First-principles data

According to DFT-HSE06, a Ge vacancy near the interface of pseudomorphic Si0.5Ge0.5 on Si(001) (0.7 Å into the Si0.5Ge0.5 from interface 1, at a site bonded to 1 Ge + 3 Si) (remark: one site in one model; a nearby site is lower; a lower state of another sort isn't counted; includes a wider rearrangement of the stack; this method missed its lab check) has a vertical trap level above E_V of Si₀.₅Ge₀.₅, charge state 0 → -1 of 0.53 eV, a reorganization energy in the final charge state, q = 0 → -1 of 0.16 eV, a vertical trap level above E_V of Si₀.₅Ge₀.₅, charge state -1 → 0 of 0.22 eV, a reorganization energy in the final charge state, q = -1 → 0 of 0.15 eV and a ΔQ (0/-1) of 2.6 amu^½ Å.